DFT results

- antipolar Pbca-ZrO2 with 6.25% of the host cations replaced by magnesium and 3.12% of the oxygen sites left vacant to compensate, epitaxially strained to the (111) plane of the polar phase at +2% biaxial strain, in its own lowest-energy orientation, single Zr30Mg2O62 SQS: PBEsol (remark: not checked against measurements) energy difference with respect to the film in the monoclinic phase 15.9 meV per formula unit
- polar orthorhombic (Pca21) Hf0.5Zr0.5O2 with Al on 6.25% of the cation sites and Ta on 6.25% of the cation sites, clamped to the polar phase's (001) plane at +2% biaxial strain, in its own lowest orientation, one quasi-random Hf14Zr14Al2Ta2O64 cell: r2SCAN (remark: not checked against measurements) energy difference with respect to the film in the monoclinic phase 64.8 meV per formula unit